Simulation summary

Ba7Tl12Zn2S14 [P1], far pair; HSE (remark: doubtful: it includes the strain energy of another functional's geometry); pair binding energy (negative = bound) -0.562 eV
HfPd4Al3 [R-3m], Ta substituting for Hf, 1 in 4; r2SCAN+rVV10; substitution energy 1.4 eV
ordered In0.25Ga0.75As0.25Sb0.75 [R3m]; PET-OMat-S (machine-learned potential); c44 21.90 GPa; polycrystalline Poisson's ratio ν (Hill average) 0.266; empirically estimated Vickers hardness 3.620 GPa; polycrystalline P-wave velocity 3.774 km/s; v_t (polycrystal) 2.132 km/s; elastic-constant Debye temperature T_D 227.0 K
La2Zr2O7 pyrochlore; HSE; calculated widest band gap in the vicinity of the Fermi level 5.621 eV; calculated electronic gap between occupied and empty levels 5.621 eV
ordered Ge0.5625Si0.4375 [Cm], neutral point defect V_Si (site 1 of 7), 48-atom cell; HSE; calculated widest band gap in the vicinity of the Fermi level 0.395 eV; calculated electronic gap between occupied and empty levels 0.000 eV
Cs2LiSb [Cmcm], (010) surface, 13.1 Å film; r²SCAN; IP 2.5 eV
Ba3Fe3Si2NbO14 [P321], B substituting for Si, 1 in 4; r2SCAN+rVV10 (remark: not the ground state); net μ_spin per cell 29 μ_B; largest local spin magnetic moment μ_spin 3.855 μ_B
SnPo [F-43m], (110) surface, 7.6 Å film; HSE12 (remark: doubtful: this k-mesh is coarse for a metal); conduction band minimum below the vacuum level 3.8 eV
Rh15Ir2Pt19 [P-1], far pair; r2SCAN-L; near-Fermi-level density of states (DOS, window half-width ≈ 0.4 eV) 1.556 states/eV per atom
rock-salt TiN [Fm-3m], point defect Ce_Ti, 1 in 16; GGA-PBEsol (remark: doubtful); substitution energy 2.8 eV
(001)-oriented ordered Hf0.4Zr0.6N surface [I4/mmm], 11.3 Å film; r²SCAN; surface energy per unit area 1.6 J m⁻²
orthorhombic TlBr, ultrathin sheet, 1 layer; DFT-LDA; conduction band minimum below the vacuum level 2.7 eV
Fe3Co4Pt [I4/mmm], neutral point defect Fe_Co, 32-atom cell; vdW-DF2; near-Fermi-level density of states (DOS, window half-width ≈ 0.4 eV) 0.935 states/eV per atom; spin polarization near the Fermi level -46.96 %; net μ_spin per cell 60.57 μ_B; largest local spin magnetic moment μ_spin 2.739 μ_B
ordered In0.25Al0.25Ga0.5As0.5Sb0.5 [Cm]; r²SCAN; m_e* 0.06 m_0
(110)-oriented HfTa2Mn3 surface [P4/mmm], 4.3 Å film; GGA-PBEsol; near-Fermi-level density of states (DOS, window half-width ≈ 0.2 eV) 1.288 states/eV per atom; spin polarization near the Fermi level -44.18 %; largest local spin magnetic moment μ_spin 1.720 μ_B
(100)-oriented Nb2IrSi2 surface [P4/mbm], 12.2 Å film; rMGGAC; near-Fermi-level density of states (DOS, window half-width ≈ 0.2 eV) 0.512 states/eV per atom
Ca6Zn5Sn [Immm]; GGA-PBEsol; near-Fermi-level density of states (DOS, window half-width ≈ 0.4 eV) 0.573 states/eV per atom
epsilon-FeSi; GGA-PBEsol (remark: doubtful: the gap is so narrow that the bands may be crossed or inverted); calculated band-gap energy 0.1 eV [expt.: band gap = 0.06 eV (ε, B20)]
ZrSe2I2, ultrathin sheet; r²SCAN; IP 6.1 eV
Mn2Al3Cd9 [C2]; r²SCAN; near-Fermi-level density of states (DOS, window half-width ≈ 0.4 eV) 0.388 states/eV per atom; spin polarization near the Fermi level -32.85 %; largest local spin magnetic moment μ_spin 3.737 μ_B; energy of mixing ΔE_mix (reference states: MnAl6 and MnCd6, both in space group Cmcm) 96.10 meV/atom
thortveitite (Sc2Si2O7) [C2/m], point defect Re_Sc, 1 in 8; HSE; length of lattice vector a 6.485 Å; length of lattice vector b 8.483 Å; lattice constant c 4.697 Å; mean dopant-site bond length (CN = 6) 2.103 Å; change in average atomic volume -0.108 %
(010)-oriented Ga6P2As3Sb surface [Cm], 17.9 Å film; r²SCAN; surface energy per unit area 0.7 J m⁻²
(100)-oriented IrAsTe surface [Pmn21], 13.8 Å film; GGA-PBEsol; E_vac − E_F 4.9 eV
ordered In0.25Ga0.5Al0.25Se [P3m1], neutral point defect Ga_In (next to 1 Ga and 3 Se), 48-atom cell; r2SCAN+D3(BJ); average outward breathing displacement of the defect's nearest neighbours -0.149 Å; largest host-atom relaxation distance 0.176 Å
Sc3CuAl2, slab cut parallel to the (101) plane, about 12 Å thick ({310} on the underlying cubic axes), with In for the outermost Al; HSE; calculated band-gap energy 0.0 eV
(100)-oriented AuAg5Zn6 surface [C2/m], 20.3 Å film; r²SCAN; surface energy per unit area 0.9 J m⁻²
Mn2AuC [R-3m]; PET-OMat-S (machine-learned potential); K_0 155 GPa
Nb8CN4 [P4/mmm]; HSE; c33 521.4 GPa; c44 112.8 GPa; polycrystalline Poisson's ratio ν (Hill average) 0.286
Cd2Zn2S3Se [Amm2], I substituting for S (site 2 of 2), 1 in 12; r²SCAN; substitution energy 2.0 eV
Fe5Ni4Ir2Ga [P1]; HSE; near-Fermi-level density of states (DOS, window half-width ≈ 0.4 eV) 0.287 states/eV per atom; spin polarization near the Fermi level -24.20 %; largest local spin magnetic moment μ_spin 3.369 μ_B
Ni3CuAl4 [Pmmm], Au substituting for Cu, 1 in 4; r²SCAN; near-Fermi-level density of states (DOS, window half-width ≈ 0.4 eV) 0.331 states/eV per atom
(001)-oriented CoNiSi2 surface [P21], 8.8 Å film; r²SCAN; surface energy per unit area 1.4 J m⁻²